Q: What does r²SCAN+rVV10 give for the band of the Si-O stretch of OH bonded to Si (2 modes per cell) at the reacting site after the step Hf-O-H* + GaMe3 → Hf-O-GaMe2* + CH4 (earlier: HfCl4 binds at O-H and loses Cl as HCl, then H2O replaces the grafted group's Cl with OH, releasing HCl (three times)) on SiO2(101) (α-cristobalite, 4.9 single silanols/nm²) (1.6 nm² surface cell) (remark: not checked against measurements; the product may have lower forms)?
A: The IR band intensity per simulation cell (electric field along the surface normal) is 120 km/mol.

Task: estimate the GGA-PBEsol result for the band of the wag of NH2 bonded to Hf and Si (the 3rd highest in wavenumber of 3 such; one mode per cell) at the reacting site before the step N-HfCl3* + N2H4 → N-HfCl2(NHNH2)* + HCl (earlier: HfCl4 binds at N-H and loses Cl as HCl) on β-Si3N4(0001) (NH2: 6.0 nm⁻², NH: 6.0 nm⁻²) (1.5 nm² surface cell) (remark: not checked against measurements; less sure, as it couples to atoms that were held).
Answer: IR band intensity per simulation cell (electric field along the surface normal) 15 km/mol

Q: What does GGA-PBEsol give for the band of the rock of CH2 bonded to two C (mixed with the twist of CH2 bonded to C and Ir; bend of CH bonded to two C and Ru; the higher in wavenumber of 2 such; one mode per cell) at the reacting site after the step Ru(EtCp)2 → C14H17Ru* + H* (Ru(EtCp)2 dissociates at a C-H bond of an ethyl's CH3) on Ir(111) surface with a (2×2) overlayer of O in fcc hollows at 0.25 ML coverage (1.0 nm² surface cell) (remark: not checked against measurements; the product may have lower forms)?
A: The IR band intensity per simulation cell (electric field along the surface normal) is 0.6 km/mol.

Task: estimate the rev-vdW-DF2 result for the band of the antisymmetric N-C stretch of CH3 bonded to N (mixed with the rock of CH3 bonded to N; one mode per cell) at the reacting site before the step NMe2* → NMe* + CH3* (earlier: NMe2 is adsorbed alone) on bare Ru(0001) surface (1.0 nm² surface cell) (remark: not checked against measurements).
Answer: IR band intensity per simulation cell (electric field along the surface normal) 0.0 km/mol

Q: What does rev-vdW-DF2 give for the band of the symmetric Hf-F stretch of F bonded to two Hf (mixed with the Hf-F stretch of F bonded to Hf and Mo; one mode per cell) at the reacting site after the step MoF6 → MoF5* + F* on (-111)-oriented monoclinic HfO2 with a bare surface (1.3 nm² surface cell) (remark: not checked against measurements; other bonds also changed, which the equation doesn't show; the product may have lower forms; less sure, as it couples to atoms that were held)?
A: The IR band intensity per simulation cell (electric field along the surface normal) is 6.0 km/mol.

Q: What does rev-vdW-DF2 give for the band of the Al-C stretch of C bonded to Al and O (one mode per cell) at the reacting site after the step Mo(CO)6 → Mo(CO)5* + CO* on bare Al(111) (1.1 nm² cell) (remark: not checked against measurements; the product may have lower forms)?
A: The IR band intensity per simulation cell (electric field along the surface normal) is 0.2 km/mol.

Task: estimate the rev-vdW-DF2 result for the band of the bend of OH bonded to two Zn (mixed with the Mo-O stretch of O bonded to Ga and Mo; the 2nd highest in wavenumber of 3 such; one mode per cell) at the reacting site before the step O-MoO2Cl* + H2O → O-MoO2(OH)* + HCl (earlier: MoO2Cl2 binds at O-H and loses Cl as HCl) on amorphous InGaZnO4 with a surface OH density of 6.9 nm⁻² (1.2 nm² surface cell) (remark: not checked against measurements; one small patch, and a learned potential made the glass).
Answer: IR band intensity per simulation cell (electric field along the surface normal) 0.1 km/mol

Q: What does r²SCAN+rVV10 give for the band of the symmetric C-H stretch of CH3 bonded to Al (one mode per cell) at the reacting site after the step AlMe2(OiPr) → AlMe(OiPr)* + Me* on bare Mo(110) surface (1.1 nm² surface cell) (remark: not checked against measurements; the product may have lower forms)?
A: The IR band intensity per simulation cell (electric field along the surface normal) is 6.7 km/mol.